Calculated properties

When a neutral phosphorus vacancy defect (VP) (next to 6 Ir and 3 Mg) in MgIrP (No. 157) (27-site supercell, all Δμ = 0 relative to the elemental phases) is calculated with r2SCAN+rVV10 (remark: doubtful: it includes the strain energy of another functional's geometry), the E$_f$ is 0.09 eV. When a neutral molybdenum-on-tungsten antisite defect (MoW) (8-fold site) in Ta$_2$W$_3$Mo$_2$ (No. 12) (28-site supercell, all Δμ = 0 relative to the elemental phases) is calculated with r2SCAN+SOC, the E$_f$ is -0.06 eV. We ran DFT (PBEsol) on a neutral cobalt-on-silver antisite defect (CoAg) in CoAgAl$_2$ (No. 225) (32-site supercell, all Δμ = 0 relative to the elemental phases) and found that its E$_f$ is -1.53 eV. When a neutral native lanthanum interstitial (La$_\text{i}$) in La$_3$GeSe$_2$ (No. 71) (30-site supercell, all Δμ = 0 relative to the elemental phases) is calculated with SevenNet-0 (machine-learned potential), the E$_f$ is 2.97 eV. We ran hybrid DFT (HSE06) on a neutral aluminum vacancy defect (VAl) (5-fold site) in Ba$_2$In$_5$Al$_3$ (No. 115) (30-site supercell, all Δμ = 0 relative to the elemental phases) (remark: doubtful: it includes the strain energy of another functional's geometry) and found that its E$_f$ is 0.91 eV. We ran AM05 on a neutral copper vacancy defect (VCu) (3-fold site) in hexagonal CuS (36-atom cell, S-rich growth conditions) (remark: doubtful: it includes the strain energy of another functional's geometry) and found that its E$_f$ is 0.49 eV. When a neutral manganese vacancy defect (VMn) in Sc$_2$MnNi$_2$ (No. 12) (30-site supercell, all Δμ = 0 relative to the elemental phases) is calculated with MACE-MPA-0 (machine-learned potential), the E$_f$ is 1.25 eV. When a neutral zinc vacancy defect (VZn) in BaSrAg$_2$Zn$_2$ (No. 164) (24-site supercell, all Δμ = 0 relative to the elemental phases) is calculated with DFT (PBEsol), the E$_f$ is 0.50 eV. When a neutral gadolinium vacancy defect (VGd) (5-fold site) in Gd$_2$Cl$_3$ (No. 12) (30-atom cell, Cl-rich growth conditions) is calculated with DFT (r2SCAN), the E$_f$ is -3.96 eV. When a neutral native selenium interstitial (Se$_\text{i}$) in SrYAgSe$_3$ (No. 12) (36-site supercell, all Δμ = 0 relative to the elemental phases) is calculated with DFT (PBEsol), the E$_f$ is 0.22 eV. We ran DFT (r2SCAN) on a neutral Ir interstitial in La2VIr4Si3 (P-4m2) (30-atom cell, from the pure elements) and found that its E$_f$ is 2.65 eV. When a neutral tantalum-on-nickel antisite defect (TaNi) (12-fold site) in TaNi$_7$As$_2$ (No. 139) (50-site supercell, all Δμ = 0 relative to the elemental phases) is calculated with r2SCAN+rVV10, the E$_f$ is 1.14 eV.